Within r2SCAN+rVV10, the ScNbSi (100) surface (P4/nmm, no. 129) (9.6 Å film) (remark: doubtful: it includes the strain energy of another functional's geometry) is found to have a surface energy σ of 2.24 J m-2.

Within HSE06, a neutral Hg vacancy (site 1 of 2) in Hg3Zn4S7 (I-4m2) (28-atom cell) (remark: doubtful: a hybrid seldom loses a moment, so this one has probably kept a false state from its start) is found to have a calculated largest gap near E_F of 1.860 eV, a calculated E_gap (HOMO-LUMO) of 0.000 eV, a M_tot per cell of 0.000 μ_B and a largest on-site spin moment of 0.001 μ_B.

Within LAK, the Li2TaO3 (010) surface (C2/m, no. 12) (13.2 Å film) (remark: doubtful: it includes the strain energy of another functional's geometry) is found to have a surface energy σ of 1.84 J m-2.

Within HISS, Y2PdAuAl4 (Amm2, no. 38) is found to have a DOS within ~0.4 eV of E_F of 0.199 states/eV per atom.

CdMg3Zn2Te6 (Cm, no. 8) was studied in PBEsol, where its harmonic mean of the directional hole effective masses equals 0.348 mₑ and its mixing enthalpy with respect to Cm CdZn5Te6 and Cm CdMg5Te6 equals 10.47 meV per atom.

Within HISS, the (110) surface of Hf2Ta2NbC5 (I4/mmm) (9.0 Å film) (remark: doubtful: it includes the strain energy of another functional's geometry) is found to have a surface energy σ of 1.68 J m-2.

Pd5BiSe (P4/mmm, no. 123) was studied in mBEEF, where its DOS within ~0.4 eV of E_F equals 0.608 states/eV per atom.

Within r2SCAN, Ti3MoC2N2 (C2, no. 5) is found to have a volume per atom of 9.9 Å3/atom.

Within r2SCAN, a neutral Ir antisite on the Ta site (Ir(Ta)) in Ta2IrB2 (P4/mbm, no. 127) (30-atom cell, from the pure elements) is found to have a formation energy of 1.53 eV.

the Zr2Pt2Ga (100) surface (C2/c, no. 15) (8.8 Å film) was studied in PBEsol, where its electron work function equals 3.98 eV.

Within r2SCAN, the neutral Al vacancy (V(Al)) in TiAlN2 (I-42d, no. 122) (32-atom cell) is found to have a mean outward relaxation of the nearest neighbours around the defect of 0.233 Å and a maximum host-atom displacement of 0.238 Å.

A sheet of WMoSSe3 (P21/m) (1 layer) was studied in r2SCAN+D3(BJ) (remark: doubtful), where its ionisation energy equals 5.73 eV.

An ultrathin sheet of ZrTiSnS6 was studied in PBEsol, where its ionisation energy equals 6.38 eV.

Within r2SCAN, the neutral Te vacancy (V(Te)) (site 1 of 4) in CdZn5Te6 (R3, no. 146) (24-atom cell, from the pure elements) is found to have a formation energy of 2.92 eV.

The neutral Zr vacancy (V(Zr)) (13-fold site) in Zr6MnSn2 (P-62m, no. 189) (27-atom cell) was studied in r2SCAN, where its DOS within ~0.4 eV of E_F equals 0.970 states/eV per atom.

Within r2SCAN, the Mg3Ir2Ag (110) surface (P4/mmm, no. 123) (11.2 Å film) (remark: doubtful) is found to have a DOS within ~0.2 eV of E_F of 0.368 states/eV per atom.

The neutral Ge vacancy (V(Ge)) in Hf2TaGe2 (P4/mbm, no. 127) (30-atom cell, from the pure elements) was studied in r2SCAN, where its formation energy equals 3.52 eV.

Within PBEsol, Ni replacing Cu (Ni(Cu)) (9-fold site) in KCu3Se2 (C2/m, no. 12) (1 in 18) is found to have a substitution energy of 0.45 eV.

Within r2SCAN, Ta3VPt8Ni4 (I222, no. 23) is found to have a DOS within ~0.4 eV of E_F of 0.575 states/eV per atom, a spin polarization near the Fermi level of 18.42 %, a largest on-site spin moment of 1.351 μ_B and a mixing enthalpy with respect to I-4m2 TaPt2Ni and I-4m2 VPt2Ni of 0.097 meV per atom.

The neutral Cl vacancy (V(Cl)) (next to 2 Li and 1 Tl) in LiTlCl4 (C2/m, no. 12) (36-atom cell, from the pure elements) was studied in r2SCAN+D4 (remark: doubtful: it includes the strain energy of another functional's geometry), where its formation energy equals 1.79 eV.

Ti replacing In (Ti(In)) (site 3 of 3) in In3N2P (Cmc21, no. 36) (1 in 12) was studied in HSE06, where its DOS within ~0.4 eV of E_F equals 0.054 states/eV per atom, its spin polarization near the Fermi level equals 57.77 %, its M_tot per cell equals 0.991 μ_B and its largest on-site spin moment equals 0.679 μ_B.

BaRuP (P4/nmm) was studied in HSEsol+SOC, where its DOS within ~0.2 eV of E_F equals 0.454 states/eV per atom.

Within SevenNet-l3i5 (machine-learned potential), a neutral In self-interstitial (In(i)) in SrPtIn4 (P21/m, no. 11) (24-atom cell, from the pure elements) is found to have a formation energy of 1.02 eV.

Mg replacing Fe (Mg(Fe)) in Heusler FeCo2Ge (Fm-3m, no. 225) (1 in 8) was studied in r2SCAN, where its DOS within ~0.4 eV of E_F equals 0.191 states/eV per atom, its spin polarization near the Fermi level equals 68.37 %, its M_tot per cell equals 42 μ_B and its largest on-site spin moment equals 3.091 μ_B.

Within MACE-MPA-0 (machine-learned potential), Mn3ReAu4Ga8 (Fmm2, no. 42) is found to have a formation energy per atom of -0.09 eV per atom.

Within HSE06, the (100) surface of Zr2ZnIn (I4/mmm) (4.3 Å film) (remark: doubtful: it includes the strain energy of another functional's geometry) is found to have a surface energy σ of 1.53 J m-2.

Sn substituting for Sb (4-fold site) in Sr2Pd4PSb3 (P-4m2) (1 in 12) was studied in PBEsol, where its DOS within ~0.4 eV of E_F equals 0.486 states/eV per atom.

Within r2SCAN, Ti2NbIn (Fm-3m, no. 225) is found to have a DOS within ~0.2 eV of E_F of 0.846 states/eV per atom and a Fermi-surface average of v_F of 3.755 10⁵ m/s.

Be2SnPbSb4 (I-4, no. 82) was studied in WC (remark: doubtful: it includes the strain energy of another functional's geometry), where its formation energy per atom equals 0.08 eV per atom.

Within r2SCAN+D3(BJ), K2SCl6 (C2/m, no. 12) (remark: doubtful) is found to have an electron effective mass m* of 0.50 mₑ.

Within r2SCAN, NiCr2S4 (C2/m) is found to have a magnetic moment per atom of 1.14 Bohr magnetons per atom.

Within r2SCAN, the ZrTa2WC4 (100) surface (I-4m2, no. 119) (11.2 Å film) is found to have an electron work function of 3.36 eV.